Calculated properties

RPBE on r2SCAN geometries predicts that an Be atom occupying an Ru site in amorphous Ru50Zr50 (unweighted average over sites) (remark: not checked against measurements; a learned potential made the glass) has an E_sub (vs. bulk Be and bulk Ru) of 0.33 eV. RPBE on r2SCAN geometries predicts that an Ag atom occupying an Ru site in amorphous Ru50Ti50 (unweighted average over sites) (remark: not checked against measurements; a learned potential made the glass) has an E_sub (vs. bulk Ag and bulk Ru) of 1.11 eV. RPBE on rescaled rev-vdW-DF2 geometries gives one Sb_Ti substitutional defect at 0.2 Å depth under the TiN(100) surface (Sb moves off-site on relaxation) (remark: the same calculation in rev-vdW-DF2 missed its lab check on pure metals) a formation energy of substitutional Sb at the Ti site relative to SbH3(g) − 3/2 H2(g) and Ti(s) of 3.18 eV and a seg. energy (ref. like site at depth 4.2 Å, negative favors this site) of -3.62 eV. rev-vdW-DF2 predicts that Rh in place of one Ru atom in the top plane of the Al/Ru-terminated RuAl(110) surface (remark: this method missed its lab check on pure metals) has a substitution energy of Rh for Ru relative to bulk Rh and bulk Ru of -1.13 eV and a seg. energy (ref. like site at depth 4.2 Å, negative favors this site) of -0.13 eV. r2SCAN+rVV10 on rescaled rev-vdW-DF2 geometries gives Zr in place of one Ti atom 4.0 Å below the Al-terminated Al3Ti(110) surface (remark: the same calculation in rev-vdW-DF2 missed its lab check on pure metals) a substitution energy of Zr for Ti relative to bulk Zr and bulk Ti of -0.07 eV. r2SCAN+rVV10 on rescaled rev-vdW-DF2 geometries predicts that the Nb_Si defect in the topmost plane of the Si-terminated (10-12) surface of TaSi2 (remark: the same calculation in rev-vdW-DF2 missed its lab check on pure metals) has a substitution energy of Nb for Si relative to bulk Nb and bulk Si of 1.84 eV and a seg. energy (ref. like site at depth 4.2 Å, negative favors this site) of -0.06 eV. PBEsol on r2SCAN geometries gives an Y atom occupying an Zr site in amorphous Ru50Zr50 (unweighted average over sites) (remark: not checked against measurements; a learned potential made the glass; only 1 site gave a value) an E_sub (vs. bulk Y and bulk Zr) of 0.49 eV. rev-vdW-DF2 gives substitutional Ni at the Ti site 0.8 Å below the Si/Ti-terminated TiSi(210) surface (lattice parameters b < c < a) (remark: this method missed its lab check on pure metals) an energy change on replacing one Ti with Ni (solid Ti and ferromagnetic solid Ni reservoirs) of 1.45 eV and a seg. energy (ref. like site at depth 5.1 Å, negative favors this site) of -0.70 eV. RPBE on rescaled rev-vdW-DF2 geometries gives Zn in place of one Ta atom 3.3 Å below the N-terminated ε-TaN(10-11) surface (remark: the same calculation in rev-vdW-DF2 missed its lab check on pure metals) a substitution energy of Zn for Ta relative to bulk Zn and bulk Ta of 3.33 eV. r2SCAN+rVV10 on rescaled rev-vdW-DF2 geometries predicts that substitutional Pd at a site 1.8 Å below the Rh(100) surface (remark: the same calculation in rev-vdW-DF2 missed its lab check on pure metals) has a substitution energy of Pd for Rh relative to bulk Pd and bulk Rh of 0.39 eV and a seg. energy (ref. like site at depth 3.7 Å, negative favors this site) of 0.09 eV. r2SCAN+rVV10 on rescaled rev-vdW-DF2 geometries gives substitutional Zr on a top-layer Si site of the Mo/Si-terminated tetragonal MoSi2(110) surface (remark: the same calculation in rev-vdW-DF2 missed its lab check on pure metals) a substitution energy of Zr for Si relative to bulk Zr and bulk Si of -0.06 eV and a seg. energy (ref. like site at depth 4.5 Å, negative favors this site) of -2.05 eV. PBEsol on r2SCAN geometries predicts that Mg on Nb's site in amorphous Ni60Nb40 (mean over sites) (remark: not checked against measurements; a learned potential made the glass; only 2 sites gave a value) has an E_sub (vs. bulk Mg and bulk Nb) of 0.41 eV. RPBE on r2SCAN geometries predicts that Ta on W's site in amorphous W39Si23N38 (mean over sites) (remark: not checked against measurements; a learned potential made the glass) has an E_sub (vs. bulk Ta and bulk W) of -1.12 eV. PBEsol on r2SCAN geometries predicts that an Li atom occupying an W site in amorphous WSi2 (unweighted average over sites) (remark: not checked against measurements; a learned potential made the glass) has an E_sub (vs. bulk Li and bulk W) of 0.75 eV. BEEF-vdW on rescaled rev-vdW-DF2 geometries predicts that substitutional H at a site 2.4 Å below the Al(111) surface (H off-centre in the vacancy, vacancy formation energy included) (remark: the same calculation in rev-vdW-DF2 missed its lab check on pure metals) has a substitution energy of H for Al, H from gaseous ½ H2, Al returned to solid Al of 1.24 eV and a seg. energy (ref. like site at depth 4.7 Å, negative favors this site) of 0.05 eV. PBEsol on r2SCAN geometries predicts that an Li atom occupying an Ru site in amorphous Ru50Ti50 (unweighted average over sites) (remark: not checked against measurements; a learned potential made the glass) has an E_sub (vs. bulk Li and bulk Ru) of 0.95 eV. r²SCAN gives vanadium in place of an titanium atom in amorphous TiB2 (unweighted average over sites) (remark: not checked against measurements; a learned potential made the glass) an E_sub (vs. bulk V and bulk Ti) of 0.54 eV. BEEF-vdW on rescaled rev-vdW-DF2 geometries gives Nb in place of one Mo atom 4.0 Å below the stepped Mo(321) surface (remark: the same calculation in rev-vdW-DF2 missed its lab check on pure metals) a substitution energy of Nb for Mo relative to bulk Nb and bulk Mo of -0.37 eV. BEEF-vdW on rescaled rev-vdW-DF2 geometries gives the ZrSi2(021) slab with one S atom substituted at the Zr site 1.1 Å below its Si-terminated surface (lattice constants c < a < b, S shifts off the site in the relaxed structure) (remark: the same calculation in rev-vdW-DF2 missed its lab check on pure metals; metastable, as the impurity lies lower away from the site) a S_Zr defect formation energy with chemical potentials from gas-phase H2S minus H2 for S and the elemental solid for Zr of 2.52 eV and a seg. energy (ref. like site at depth 4.6 Å, negative favors this site) of -1.67 eV. RPBE on r2SCAN geometries predicts that Pt on Ti's site in amorphous Ru50Ti50 (mean over sites) (remark: not checked against measurements; a learned potential made the glass; only 1 site gave a value) has an E_sub (vs. bulk Pt and bulk Ti) of -0.09 eV. RPBE on rescaled rev-vdW-DF2 geometries predicts that Sc substituting for one Al atom at a depth of 2.2 Å in Al/Rh-terminated RhAl(110) (remark: the same calculation in rev-vdW-DF2 missed its lab check on pure metals) has a substitution energy of Sc for Al relative to bulk Sc and bulk Al of 0.22 eV and a seg. energy (ref. like site at depth 4.3 Å, negative favors this site) of -0.01 eV. RPBE on rescaled rev-vdW-DF2 geometries predicts that H substituting for one Co atom at a depth of 3.8 Å in Co/Si-terminated CoSi2(110) (H off-centre in the vacancy, vacancy formation energy included) (remark: the same calculation in rev-vdW-DF2 missed its lab check on pure metals) has an E_sub(H_Co), references ½ H2 gas and FM solid Co of 2.49 eV. r2SCAN+rVV10 on rescaled rev-vdW-DF2 geometries gives Rh in place of one Si atom 1.4 Å below the Si-terminated MnP-type RhSi(011) surface (axes b < a < c) (remark: the same calculation in rev-vdW-DF2 missed its lab check on pure metals) a substitution energy of Rh for Si relative to bulk Rh and bulk Si of 3.07 eV and a seg. energy (ref. like site at depth 4.2 Å, negative favors this site) of -0.47 eV. RPBE on rescaled rev-vdW-DF2 geometries predicts that a single Ir_Si substitution 0.3 Å below the Si-terminated (021) surface of C49-TiSi2 (lattice parameters a < c < b) (remark: the same calculation in rev-vdW-DF2 missed its lab check on pure metals; the real surface would probably be partly covered by its own adatoms) has a substitution energy of Ir for Si relative to bulk Ir and bulk Si of 0.00 eV and a seg. energy (ref. like site at depth 5.1 Å, negative favors this site) of -0.08 eV. PBEsol on r2SCAN geometries predicts that K on Nb's site in amorphous Ni60Nb40 (mean over sites) (remark: not checked against measurements; a learned potential made the glass; only 2 sites gave a value) has an E_sub (vs. bulk K and bulk Nb) of 4.39 eV. r²SCAN gives an Ta atom occupying an Ti site in amorphous Ti35Al15N50 (unweighted average over sites) (remark: not checked against measurements; a learned potential made the glass) an E_sub (vs. bulk Ta and bulk Ti) of 1.26 eV. BEEF-vdW on rescaled rev-vdW-DF2 geometries gives Rh substituting for one Co atom at a depth of 4.3 Å in Co/Si-terminated CoSi(100) (remark: the same calculation in rev-vdW-DF2 missed its lab check on pure metals; the clean slab may be magnetic) an energy to replace one cobalt atom with rhodium, using solid rhodium and ferromagnetic solid cobalt as reservoirs of -0.05 eV. r²SCAN predicts that an Re atom occupying an Ta site in amorphous Ta39Al14N47 (unweighted average over sites) (remark: not checked against measurements; a learned potential made the glass) has an E_sub (vs. bulk Re and bulk Ta) of 2.24 eV. rev-vdW-DF2 predicts that Nb_Si in PtSi(011) (Si termination, depth 5.1 Å) (b < a < c setting) (remark: this method missed its lab check on pure metals) has a substitution energy of Nb for Si relative to bulk Nb and bulk Si of 1.88 eV. RPBE on rescaled rev-vdW-DF2 geometries gives the ferromagnetic Ni(111) surface with one top-plane Ni atom replaced by Pt (remark: the same calculation in rev-vdW-DF2 missed its lab check on pure metals) an energy to replace one nickel atom with platinum, using solid platinum and ferromagnetic solid nickel as reservoirs of -0.61 eV and a seg. energy (ref. like site at depth 4.0 Å, negative favors this site) of -0.40 eV. RPBE on rescaled rev-vdW-DF2 geometries gives the Mo3Si(110) slab with one H atom substituted at the Mo site 2.4 Å below its Si-terminated surface (H off-centre in the vacancy, vacancy formation energy included) (remark: the same calculation in rev-vdW-DF2 missed its lab check on pure metals) a substitution energy of H for Mo, H from gaseous ½ H2, Mo returned to solid Mo of 2.01 eV and a seg. energy (ref. like site at depth 4.1 Å, negative favors this site) of -0.11 eV. rev-vdW-DF2 predicts that Si-terminated tetragonal WSi2(112) with one W atom 1.2 Å below the surface replaced by Ir (remark: this method missed its lab check on pure metals) has a substitution energy of Ir for W relative to bulk Ir and bulk W of -0.61 eV and a seg. energy (ref. like site at depth 5.1 Å, negative favors this site) of -0.70 eV.